Calculated properties

Sc2GaAlN4 (P3m1, No. 156) by PBEsol => bulk modulus K 164 GPa
ScAlB4 (Pmmm) by r2SCAN => bulk modulus K 200 GPa
SrMgTe2 (R-3m, No. 166) by LDA => bulk modulus K 46 GPa
SrRhP (P-6m2) by PBEsol => bulk modulus K 93 GPa